Calculated properties

Within PBEsol, Cu3AuN [No. 221] is found to have a ΔE_f of 0.16 eV/atom.
Nb3VS10 [Pm] was studied in rVV10, where its ΔE_f equals -0.83 eV/atom.
Within WC, Ba2ZnO2Cl2 [No. 12] (remark: doubtful: it includes the strain energy of another functional's geometry) is found to have a ΔE_f of -2.30 eV/atom.
Within PBEsol, Co2Cd2Ge [P-3m1] is found to have a ΔE_f of 0.03 eV/atom.
Sc2B3N5 [No. 44] was studied in PBEsol, where its ΔE_f equals -1.16 eV/atom.
Within SCAN, Mg4ZnO5 [No. 166] (remark: doubtful: it includes the strain energy of another functional's geometry) is found to have a ΔE_f of -2.77 eV/atom.
Within PBEsol, LiN3 [No. 140] is found to have a ΔE_f of -0.10 eV/atom. When LiN3 (C2/m) is measured, the formation enthalpy is 2.6 kcal/mol (298 K).
Within r2SCAN, ZnMoO4 [No. 15] is found to have a ΔE_f of -1.92 eV/atom. When ZnMoO4 (P-1) is measured, the formation enthalpy is -1139.7 kJ/mol.
Within r2SCAN, Pt2InZn [No. 47] is found to have a ΔE_f of -0.53 eV/atom.
Within MACE-MPA-0 (machine-learned potential), Pt5Ag [P4/mmm] is found to have a ΔE_f of 0.01 eV/atom.
Within PET-OMAD-S (machine-learned potential), SrAg2SnSi [No. 107] is found to have a ΔE_f of -0.35 eV/atom.
Within WC, Pd2AuSn2 [P3m1] (remark: doubtful: it includes the strain energy of another functional's geometry) is found to have a ΔE_f of -0.42 eV/atom.
Na2AgAs [No. 63] was studied in PBEsol, where its ΔE_f equals -0.35 eV/atom.
CdHg2ZnTe4 [No. 8] was studied in r2SCAN, where its ΔE_f equals -0.37 eV/atom.
ZrNb2Te6 [P-31m] was studied in HSE06 (remark: doubtful: it includes the strain energy of another functional's geometry), where its ΔE_f equals -0.65 eV/atom.
Within PBEsol, NaInTiF6 [No. 149] is found to have a ΔE_f of -2.92 eV/atom.
Within HSE06, KIn2ClBr2 [No. 139] is found to have a ΔE_f of -1.17 eV/atom.
ZnIn4Sb4S [R3m] was studied in PBEsol, where its ΔE_f equals -0.11 eV/atom.
Within optB88-vdW, Hf3Ti3Mo2Ga4 [C2/m] (remark: doubtful: it includes the strain energy of another functional's geometry) is found to have a ΔE_f of -0.39 eV/atom.
Within PBEsol, K2PtSb2 [No. 63] is found to have a ΔE_f of -0.44 eV/atom.
MgHf3N [Pm-3m] was studied in HSE06 (remark: doubtful: it includes the strain energy of another functional's geometry), where its ΔE_f equals -0.69 eV/atom.
Ni2Si3 [No. 194] was studied in r2SCAN+rVV10, where its ΔE_f equals -0.40 eV/atom.
Within PBEsol, LuTiSn [P4/nmm] is found to have a ΔE_f of -0.54 eV/atom.
Ni4CuAl3 [No. 123] was studied in MACE-MPA-0 (machine-learned potential), where its ΔE_f equals -0.51 eV/atom.
RbCsY2Se4 [No. 187] was studied in PET-OMAD-S (machine-learned potential), where its ΔE_f equals -1.76 eV/atom.
AgBS2 [No. 15] was studied in r2SCAN, where its ΔE_f equals -0.34 eV/atom.
CaPtLi2 [P4/mmm] was studied in r2SCAN+SOC, where its ΔE_f equals -0.36 eV/atom.
Within SCAN, ScZrRh2 [Fm-3m] (remark: doubtful: it includes the strain energy of another functional's geometry) is found to have a ΔE_f of -1.02 eV/atom.
Pd3Al [P4/mbm] was studied in HSE06 (remark: doubtful: it includes the strain energy of another functional's geometry), where its ΔE_f equals -0.80 eV/atom.
MnFe2Pt [No. 139] was studied in OFR2 (remark: not the ground state; doubtful: it includes the strain energy of another functional's geometry), where its ΔE_f equals -0.06 eV/atom.
Within PBEsol, KNa2H2F [No. 38] is found to have a ΔE_f of -1.00 eV/atom.
HfTi3Zr4N2 [No. 69] was studied in HSE06, where its ΔE_f equals -0.72 eV/atom.